Simulation summary

wurtzite GaN, Nᵢ–Al_Ga, charge 0, spin 1/2, about C1 symmetry, nucleus: Ga with 4 N at 1.91 to 1.95 Å, 2.49 Å from the atom with the most spin
functional: HSE06
remark: the isotropic part lacks core polarization
principal ⁶⁹Ga hyperfine value (smallest in size): 149 MHz
principal ⁶⁹Ga hyperfine value (middle in size): 152 MHz
principal ⁶⁹Ga hyperfine value (largest in size): 210 MHz